DFT results

We ran r2SCAN+rVV10 on KBr3 (potassium bromide) (Pnma) and found that its volume is 31.5 Å³ per atom.